Computed values

HSE06-D3(BJ)//r2SCAN+rVV10 with a ωB97M-V cluster correction predicts that the reaction O-H* + AlH3(NMe3) → O-AlH2(NMe3)* + H2 (first ligand exchange) on α-cristobalite SiO₂(101) at a hydroxyl coverage of 4.9 nm⁻² (one OH per silanol Si) (1.63 nm² cell) (remark: r2SCAN+rVV10 missed its lab check on barriers) has an activation barrier (largest rise from a minimum to a saddle) of 0.43 eV, a transition-state energy (relative to the separated reactants) of -0.36 eV and a reverse barrier (largest rise from a minimum to a saddle) of 1.76 eV. HSE06-D3(BJ)//r2SCAN+rVV10 with a ωB97M-V cluster correction predicts that the etch step (*Si)3Si(OH) + HF(g) → (*Si)2SiF(OH) + *SiH (HF breaking the Si-Si back bond) on OH-passivated Si(111) with one OH per outermost Si atom (1.15 nm² cell) (remark: r2SCAN+rVV10 missed its lab check on barriers) has an activation barrier (from the adsorbed state) of 2.03 eV, a transition-state energy (relative to the separated reactants) of 1.32 eV and a reverse barrier of 2.13 eV. rev-vdW-DF2//r2SCAN+rVV10 gives the reaction O-AlH2(NMe3)* + H2O → O-AlH(OH)(NMe3)* + H2 (co-reactant's ligand exchange; following O-H* + AlH3(NMe3) → O-AlH2(NMe3)* + H2; the grafted Al is bonded to one O and one OH of the surface) on hydroxylated α-Al₂O₃(0001), with 15.3 bridging OH per nm² (1.37 nm² cell) (remark: r2SCAN+rVV10 missed its lab check on barriers) an activation barrier (from the adsorbed state) of 0.42 eV, a transition-state energy (relative to the separated reactants) of -0.23 eV and a reverse barrier (from the adsorbed products) of 1.08 eV. ωB97M-V//r2SCAN+rVV10 with a CCSD(T) cluster correction predicts that the reaction Ga(CH3)2* + H* → GaCH3* + CH4(g) (elimination from an adsorbed fragment; the group's CH3 leaves with the other site's H) at the two atoms of one dimer (Ge-Ga(CH3)2 and Ge-H) on otherwise hydrogen-covered germanium (001)-(2×1) surface (2.56 nm² cell) (remark: not checked against measurements) has an activation barrier of 1.98 eV and a reverse barrier (from the adsorbed products) of 1.41 eV. RPBE//r2SCAN+rVV10 gives the reaction SiH3Cl(g) → SiH3* + Cl* (dissociative adsorption; SiH3 goes to the Ge atom and Cl to the Sn atom) at neighbouring atoms of two dimers in one row (bare Ge and bare Sn) on otherwise hydrogen-covered germanium (001)-(2×1) surface (2.56 nm² cell) (remark: r2SCAN+rVV10 missed its lab check on barriers) an activation barrier (from the adsorbed state) of 0.68 eV, a transition-state energy (relative to the separated reactants) of 0.82 eV, a reverse barrier of 1.69 eV and an overall barrier (largest rise from any state to a later one) of 0.82 eV. rev-vdW-DF2//r2SCAN+rVV10 predicts that the reaction Cl* + H* → HCl(g) (recombinative desorption) at two bonded surface atoms (Ga-Cl and As-H) on otherwise clean GaAs(110) (1.35 nm² cell) (remark: r2SCAN+rVV10 missed its lab check on barriers) has an activation barrier of 1.27 eV and a reverse barrier (from the adsorbed products) of 0.40 eV. rev-vdW-DF2//r2SCAN+rVV10 predicts that the reaction O-H* + Ti(OiPr)4 → O-Ti(OiPr)3* + iPrOH (first ligand exchange) on monoclinic HfO₂(-111) surface, hydroxylated to 2.3 terminal OH nm⁻² and 2.3 bridging OH nm⁻², with 2.3 H₂O nm⁻² (1.31 nm² cell) (remark: r2SCAN+rVV10 missed its lab check on barriers; a higher saddle may lie on the way) has an activation barrier (from the adsorbed state) of 0.60 eV, a transition-state energy (relative to the separated reactants) of -1.12 eV and a reverse barrier (from the adsorbed products) of 0.20 eV. HSE06-D3(BJ)//r2SCAN+rVV10 with a CCSD(T) cluster correction predicts that the reaction Ga(CH3)3(g) + H* → Ga(CH3)2* + CH4(g) (exchange with a surface group; the two bonds swap partners) at a surface Ge atom next to Ge on H-terminated Si(001)-(2×1) (2.36 nm² cell) (remark: not checked against measurements) has an activation barrier (from the adsorbed state) of 1.09 eV, a transition-state energy (relative to the separated reactants) of 0.59 eV, a reverse barrier (from the adsorbed products) of 1.97 eV and an overall barrier (largest rise from any state to a later one, desorption included) of 1.09 eV. ωB97M-V//r2SCAN+rVV10 predicts that the etch step (*N)3Si(NH2) + HCl(g) → (*N)2SiCl(NH2) + *NH (HCl breaking the Si-N back bond) on amorphous Si3N4 with 4.3 NH2 and 4.3 NH per nm² (at a site where one Si atom starts bonded to N at 1.73, N at 1.73, N at 1.79, N at 1.79 Å, 1.16 nm² cell) (remark: r2SCAN+rVV10 missed its lab check on barriers; a higher saddle may lie on the way; its edge-sharing tetrahedra may be unusually reactive; one patch of a glass that a learned potential made; one site of one small amorphous model; the saddle covers only a later part of the step; the surface is metastable, as it has a lower form) has an activation barrier (from the adsorbed state) of 1.67 eV and a transition-state energy (relative to the separated reactants) of 0.41 eV. HSE06-D3(BJ)//r2SCAN+rVV10 predicts that the etch step *ZnF + HF(g) → *ZnF-F + H (on 1 O), where F is shared with Zn and Zn (HF splitting its H-F bond) on wurtzite ZnO(0001) fluorinated with 5.6 bridging F nm⁻² (at a site with one Zn that starts bonded to O at 1.93, O at 1.93, O at 1.94 and F at 2.07 Å, 1.08 nm² cell) (remark: not checked against measurements; a barrierless path may exist; the polar slab has an unscreened field) has an activation barrier (from the adsorbed state) of 1.34 eV, a transition-state energy (relative to the separated reactants) of 0.39 eV and a reverse barrier of 0.51 eV. r2SCAN+rVV10 gives the reaction GaCl3(g) + H* → GaCl2* + HCl(g) (exchange with a surface group; the molecule's Cl atom bonds to the surface group's H atom, and the rest of the molecule stays on the surface) at a surface P atom on H-covered InP(001)-2×2 (one H on each dimer, 1.39 nm² cell) (remark: not checked against measurements; the saddle may be that of another motion) an activation barrier (from the adsorbed state) of 1.93 eV, a transition-state energy (relative to the separated reactants) of 0.04 eV, a reverse barrier (from the adsorbed products) of 0.12 eV and an overall barrier (largest rise from any state to a later one, desorption included) of 2.20 eV.